DFT results

DFT (r2SCAN) gives an O atom (bonded to 2 In, 1 Ga and 1 Zn; 2.73 Å from the defect) at interstitial H (charge +1; as a hydroxyl; nearest metals Zn at 2.4 Å, Zn at 2.4 Å, Zn at 2.4 Å, Ga at 2.4 Å and In at 2.7 Å) in low-density amorphous InGaZnO4 (5.53 g/cm³) (remark: such values missed their lab check; a learned potential made the glass) an oxygen-17 quadrupolar coupling C_Q of 2.57 MHz and an electric field gradient asymmetry parameter of 0.81.